First-principles data

compound & case & theory & remark & Hf 4f7/2 core ionization energy (relative to the vacuum level of the surface with no adsorbate, calibrated using one experimental peak) [eV] \\
\hline
bare monoclinic HfO2(001) & surface Hf atom (bonded to 6 O; 0.8 Å below the adsorbate-free surface's top heavy atom) beside intact adsorbed BF3, coverage 0.95 per nm² & r²SCAN ΔSCF on r²SCAN+rVV10 geometries & its lab check passed, but had no case like this; the surface is metastable, as it has a lower form; partly dissociated, with a bond stretched by over 18%; its calibration, in a metal, may not carry over; at best metastable, as a reacted form is lower; a bond of the surface opens; less sure for a transition metal in a compound & 22.19 \\